Computed values

Q: What does r2SCAN give for an O vacancy near the interface of orthorhombic HfO2(100) on amorphous SiO2 (3.0 Å into the orthorhombic HfO2 from interface 2, at a site bonded to 4 Hf) (remark: one site in one model; a metastable level in HSE06; the same calculation in HSE06 missed its lab check)?
A: The (+1/0) charge transition level above the VBM of orthorhombic HfO2 is 3.27 eV, the (0/-1) charge transition level above the VBM of orthorhombic HfO2 is 4.51 eV and the (-1/-2) charge transition level above the VBM of orthorhombic HfO2 is 4.27 eV.